First-principles data

crystal & symmetry & theory & E$_{f}$ [eV atom⁻¹] \\
\hline
trigonal Co$_{4}$Pt$_{23}$ & No. 162 & r²SCAN & -0.1 \\
V2GeAs3 & Cm & r²SCAN & -0.3 \\